DFT results

- ZnO, Pt_Zn, charge -1, spin 1/2, about Cs symmetry, nucleus: O with 4 Zn at 1.94 to 1.99 Å, 3.18 Å from the atom with the most spin: r2SCAN on HSE06 geometries nuclear quadrupole coupling constant of ¹⁷O 0.68 MHz, integrated spin magnetization in the atom's Voronoi volume 0.011 electrons
- β-Ga2O3 [C2/m], Zn on Ga's site next to interstitial H, charge +1, spin 1/2, on the Ga site with 4 O at a mean 1.84 Å, about C1 symmetry, nucleus: O with 2 Ga at 1.91 to 2.04 Å and 1 Zn at 2.01 Å, with the most spin: r2SCAN on HSE06 geometries nuclear quadrupole coupling constant of ¹⁷O -7.76 MHz, integrated spin magnetization in the atom's Voronoi volume 0.635 electrons
- alpha-Al2O3 [R-3c], Pd on Al's site, charge -1, spin 1, about C3 symmetry, nucleus: O with 4 Al at 1.82 to 2.01 Å, 4.22 Å from the atom with the most spin, mean of 3 alike: r2SCAN on HSE06 geometries (remark: the sign means little, as η is near 1) nuclear quadrupole coupling constant of ¹⁷O 2.06 MHz
- hafnon (HfSiO4), La_Hf–Y_Hf complex, charge 0, spin 1, about C1 symmetry, nucleus: O with 1 Si at 1.62 Å, 1 Hf at 2.15 Å and 1 Y at 2.60 Å, 6.67 Å from the atom with the most spin: r2SCAN on HSE06 geometries (remark: the defect's images may have set the spin's place) nuclear quadrupole coupling constant of ¹⁷O -5.82 MHz, integrated spin magnetization in the atom's Voronoi volume 0.365 electrons
- MgO [Fm-3m], Ga on Mg's site next to Na on Mg's site, charge -1, spin 1/2, about C2v symmetry, nucleus: O with 4 Mg at 2.02 to 2.12 Å, 1 Ga at 2.09 Å and 1 Na at 2.23 Å, 2.09 Å from the atom with the most spin, mean of 2 alike: r2SCAN on HSE06 geometries (remark: this charge is never the stable one) nuclear quadrupole coupling constant of ¹⁷O -2.38 MHz, integrated spin magnetization in the atom's Voronoi volume 0.071 electrons
- HfZrO4 [Pc], C on O's site next to Ti on Hf's site, polar orthorhombic phase, Hf and Zr in alternate (001) planes, charge +1, spin 1/2, on the O site with 2 Hf and 1 Zr at a mean 2.11 Å, about C1 symmetry, nucleus: O with 2 Hf at 2.12 to 2.24 Å and 2 Zr at 2.15 to 2.24 Å, 4.75 Å from the atom with the most spin: r2SCAN on HSE06 geometries (remark: this charge is never the stable one) nuclear quadrupole coupling constant of ¹⁷O -1.47 MHz, integrated spin magnetization in the atom's Voronoi volume 0.009 electrons
- zircon-type ZrSiO4, Y_Zr–Va_O complex, charge 0, spin 1/2, about Cs symmetry, nucleus: O with 1 Si at 1.63 Å and 2 Zr at 2.13 to 2.32 Å, 3.31 Å from the atom with the most spin, mean of 2 alike: PBEsol on HSE06 geometries (remark: this charge is never the stable one; the sign means little, as η is near 1) nuclear quadrupole coupling constant of ¹⁷O -2.65 MHz
- baddeleyite-type HfO2, Si_Hf–Zr_Hf complex, charge -1, spin 1/2, about C1 symmetry, nucleus: O with 1 Si at 1.67 Å and 2 Hf at 2.11 to 2.19 Å, 1.67 Å from the atom with the most spin: r2SCAN on HSE06 geometries nuclear quadrupole coupling constant of ¹⁷O -3.20 MHz, integrated spin magnetization in the atom's Voronoi volume 0.051 electrons